Computed values

Si(NHSiH₃)₂(NH₂)-NH₂ + H2O reaction in aqueous solution (Si–N cleavage, silicon nitride cluster model), +3 explicit H2O, pure H2O, associative / PBE0-D3(BJ)/SMD//B3LYP-D4 (remark: this method missed its lab check; the change with temperature is unreliable; ωB97M-V's Si-N barriers are far below those from measured etch rates) / log₁₀(k_TST/s⁻¹) per bond (pure H₂O, 80 °C) 0.4 / log₁₀(k_TST/s⁻¹) per bond (pure H₂O, 160 °C) 1.1
amorphous In-Ga-Zn-O (In:Ga:Zn = 1:2:1), O atom (bonded to 3 In; to 4 In without the defect; 3.33 Å from the defect) at an O vacancy (charge 0; the missing O was bonded to 3 In and 1 Ga; nearest metals In at 1.3 Å, Ga at 2.0 Å, In at 2.4 Å, In at 2.5 Å and Zn at 3.1 Å) / r²SCAN (remark: such values missed their lab check; a learned potential made the glass) / oxygen-17 quadrupolar coupling C_Q 4.76 MHz / electric field gradient asymmetry parameter 0.16
Cl on O's site in amorphous In-Zn oxide (In:Zn = 1:1), at an O site originally bonded to In at 2.10 Å, In at 2.14 Å, In at 2.17 Å, In at 2.18 Å / DD-PBE0 (remark: a learned potential made the glass; not checked against measurements; one site in one model) / energy of the oxygen vacancy filling reaction with half a molecule of Cl₂ (defect charge 0 unfilled and +1 filled, Fermi level at the conduction band minimum, negative if favoured) -1.31 eV / energy of the oxygen vacancy filling reaction with half a molecule of Cl₂ (defect charge +2 unfilled and +1 filled, Fermi level at the conduction band minimum, negative if favoured) -1.23 eV
amorphous Si₄₀C₄₄H₆₀ (SiC:H, [H] = 42 at.%), reaction Si-CH3 + NH3 → Si-NH2 + CH4 of one molecule with one Si-CH3 bond, at one 1.88 Å bond picked as typical, with the attacked Si bonded to 4 C, and the leaving C to 3 H and 1 Si at angles of 106°, 108° and 120° to the bond, with the molecule beside it, before it reacts / r2SCAN+rVV10 (remark: the glass is a bond-switching model) / separation between the Si under attack and the departing C 1.89 Å / Si–N_mol distance at the attacked Si 3.80 Å / distance between the attacking molecule's nitrogen and the transferring hydrogen 1.02 Å / C···H distance (leaving atom to transferred atom) 3.83 Å
gas-phase reaction [In(vinyl)3]2 → 2 In(vinyl)3 / a collision-limit estimate on CCSD(T)//PBE0-D3(BJ) (remark: not checked against measurements) / log10 of the upper-bound first-order rate constant (s⁻¹) in the high-pressure limit at 200 °C 10.0 / log10 of the upper-bound first-order rate constant (s⁻¹) in the high-pressure limit at 300 °C 11.6 / log10 of the upper-bound first-order rate constant (s⁻¹) in the high-pressure limit at 400 °C 12.6
the reaction Ti(N(CH3)2)Cl* → Ti(N(CH3)2)* + Cl* on Al-terminated Al3Ti(110) / optB88-vdW//rev-vdW-DF2 (remark: the same calculation in rev-vdW-DF2 missed its lab check; the program warned about an electronic state; the top lies below the separated reactants or products) / activation barrier relative to the adsorbed reactant 0.89 eV
adsorbate-free CoSi₂(111) cut to expose an intact Si-Co-Si sandwich layer, O atom (in OH; bonded to H, and to Si and Co of the surface; donating an H bond to O) of reacted H2O2 (split into OH (on Si) and OH (on Co and Si)), surface coverage 0.91 nm⁻² / PBEsol ΔSCF on r2SCAN+rVV10 geometries (remark: not checked against measurements; other products may be lower) / O 1s core-level shift relative to O bonded to H and O in gas-phase H₂O₂ (adsorbate-free surface's work function added) -3.96 eV
SiH4 adsorbed on Mo(110) precovered with 8.0 O per nm², 1.12 nm² cell / optB88-vdW//rev-vdW-DF2 (remark: the same calculation in rev-vdW-DF2 missed its lab check on clean surfaces; the layer rearranges into a higher form than its reference, and a lower one may exist; an adsorbed state may be short-lived; it may split as it lands) / E_ads (negative if bound) -1.70 eV / weakening of adsorption relative to the clean surface (positive if weaker) 0.57 eV
hydrogen interstitial defect in a-In-Zn-O, In/Zn = 1/2 / DD-PBE0 (remark: a learned potential made the glass; not checked against measurements; leaves out levels buried in the valence band; some of its traps are shallow in r2SCAN, and may ionise in a larger cell) / standard deviation over sites of the filled Kohn-Sham defect level (charge -1, as a hydroxyl beside two trapped electrons) 0.45 eV
zincblende GaN with 20.8% Sc cation substitution, zero stress, one Ga₃₈Sc₁₀N₄₈ special quasirandom structure (SQS) / GGA-PBEsol (remark: not checked against measurements) / energy relative to the wurtzite phase 38.3 meV per formula unit
zinc-blende cadmium sulphide (F-43m), gallium substituting for cadmium (Ga_{Cd}), Δμi = 0 for all elements, relative to the elemental phases / HSE (remark: not checked against measurements) / formation energy with the Fermi level at midgap -0.56 eV / preferred defect charge q with the electron chemical potential at mid-gap 1 e / formation energy (charge +1, Fermi level at VBM) -1.61 eV
gas-phase reaction Hdmap → CH3CHCHN(CH3)CH3 + H2O, Hdmap: 1-dimethylamino-2-propanol / transition-state theory on r2SCAN-D4//PBE0-D3(BJ) with Lindemann falloff (remark: the same calculation in ωB97M-V missed its lab check on main-group rates) / log10 of the rate constant in s⁻¹ at 300 °C in 100 Pa of N₂ -9.8